Simulation summary

Ta-doped Σ5 (001) twist grain boundary of bcc Mo, substitutional (Mo replaced), solute loading 2.01 atoms per nm² | PBEsol + Landauer transport (remark: the same calculation in r2SCAN missed its lab check on pure metals' clean boundaries; may not be converged) | solute-induced increase in specific grain boundary resistance 0.040 fΩ m² | Sharvin-corrected specific resistance 1.11 fΩ m² | mean probability of electron backscattering at the interface 58.6 % | Landauer–Büttiker conductance per unit area 0.5269 ×10¹⁵ S/m²
Mg-decorated Σ5(001) twist GB in fcc-Cu, substitutional (Cu replaced), solute loading 1.56 atoms per nm² | LAK + Landauer transport (remark: the same calculation in r2SCAN missed its lab check on pure metals' clean boundaries; may not be converged) | solute-induced increase in specific grain boundary resistance 0.011 fΩ m² | Sharvin-corrected specific resistance 0.168 fΩ m² | mean probability of electron backscattering at the interface 15.6 % | Landauer–Büttiker conductance per unit area 0.9314 ×10¹⁵ S/m²
F-decorated hcp Ru (10 -6 -4 1)/(8 -6 -2 -9) 70° asymmetric GB, most stable arrangement found, 7.94 solute atoms per nm² | r²SCAN + Landauer transport (remark: this method missed its lab check on pure metals' clean boundaries; the solute changed the boundary's structure; a lower structure may exist) | solute-induced increase in specific grain boundary resistance 0.396 fΩ m² | Sharvin-corrected specific resistance 1.16 fΩ m² | average probability that an electron coming from the (10 -6 -4 1) grain is reflected 62.3 % | average probability that an electron coming from the (8 -6 -2 -9) grain is reflected 66.9 % | Landauer–Büttiker conductance per unit area 0.5588 ×10¹⁵ S/m²